DFT results

DFT-r2SCAN run on Gd3Pt4 in R-3 finished: formation energy per atom = -1.23 eV atom⁻¹
DFT-r2SCAN run on KPb3F7 in R3m finished: formation energy per atom = -2.59 eV atom⁻¹